TASK run on indium substituting for hafnium near the interface of amorphous HfO₂ on amorphous In₂O₃, a-HfO₂ side, 0.4 Å from interface 1, site with 6 O nearest neighbors (remark: one site in one model; a metastable level in HSE06; not converged with the cell's size; the same calculation in HSE06 missed its lab check) finished: transition level above valence band of amorphous In2O3 (0/-1) = 0.50 eV